When Sn5C3Ge2 (I-4m2, tetragonal) is calculated with PBEsol, the formation enthalpy is 0.66 eV atom⁻¹.
When GeSi3C3Sn (R3m, rhombohedral) is calculated with HSE06, the formation enthalpy is 0.40 eV atom⁻¹.
We ran MACE-MPA-0 (machine-learned potential) on V4C2SSe (P-6m2, hexagonal) and found that its formation enthalpy is -0.69 eV atom⁻¹.
When Sn2TiO4 (P42/mbc, tetragonal) is calculated with r²SCAN, the formation enthalpy is -2.21 eV atom⁻¹.
We ran r²SCAN on CaCo2GeP (I4mm, tetragonal) and found that its formation enthalpy is -0.64 eV atom⁻¹.
When MoP4 (molybdenum tetraphosphide) (C2/m, monoclinic) is calculated with LDA, the formation enthalpy is -0.37 eV atom⁻¹.
We ran PBEsol on HfZr2Al (P4/mmm, tetragonal) and found that its formation enthalpy is -0.29 eV atom⁻¹.
Measurements on GaSb (zincblende, F-43m) find a formation enthalpy of -43.9 kJ/mol (300 K). We ran vdW-DF-C09 on wurtzite gallium(III) antimonide and found that its formation enthalpy is -0.10 eV atom⁻¹.
When HfWVN3 (Imm2, orthorhombic) is calculated with TM (remark: doubtful: it relaxed to a cell whose proportions differ from the given one's by over 8%), the formation enthalpy is -0.95 eV atom⁻¹.
We ran LDA on ZrCuGe (P-62m, hexagonal) (remark: doubtful: it includes the strain energy of another functional's geometry) and found that its formation enthalpy is -0.59 eV atom⁻¹.
When KGaGe (P63/mmc, hexagonal) is calculated with rSCAN, the formation enthalpy is -0.27 eV atom⁻¹.
When TiZrGeSe6 (R3, rhombohedral) is calculated with r2SCAN+rVV10, the formation enthalpy is -0.95 eV atom⁻¹.
When YAgS2 (P2/m, monoclinic) is calculated with PBEsol, the formation enthalpy is -1.38 eV atom⁻¹.
When Ti3W2Ru (P4/mmm, tetragonal) is calculated with TPSS, the formation enthalpy is -0.20 eV atom⁻¹.
We ran LDA on BaSrPd2Zn2 (P-3m1, trigonal) and found that its formation enthalpy is -0.51 eV atom⁻¹.
When Mg2AuCu (P4/mmm, tetragonal) is calculated with mBEEF, the formation enthalpy is -0.46 eV atom⁻¹.
We ran LDA on W4Si3Ge (C2/m, monoclinic) (remark: doubtful: it includes the strain energy of another functional's geometry) and found that its formation enthalpy is 0.05 eV atom⁻¹.
When LiSr2NTe (P4/mmm, tetragonal) is calculated with PET-OMAD-S (machine-learned potential), the formation enthalpy is -1.06 eV atom⁻¹.
We ran MACE-MPA-0 (machine-learned potential) on ZnCd5S4Te2 (P1) and found that its formation enthalpy is -0.58 eV atom⁻¹.
We ran RPA@r2SCAN on KAgF2 (R-3m, rhombohedral) and found that its formation enthalpy is -1.93 eV atom⁻¹.
When AgCuZnGeSe4 (I-4) is calculated with LDA (remark: doubtful: it includes the strain energy of another functional's geometry), the formation enthalpy is -0.28 eV atom⁻¹.
We ran r2SCAN-L on HfZr5C3N3 (P3m1, trigonal) and found that its formation enthalpy is -1.33 eV atom⁻¹.
When BaMg5P4 (P-3m1, trigonal) is calculated with HSE06, the formation enthalpy is -0.89 eV atom⁻¹.
When PbHg2ZnTe4 (P-4m2, tetragonal) is calculated with PBEsol+D3(BJ), the formation enthalpy is -0.03 eV atom⁻¹.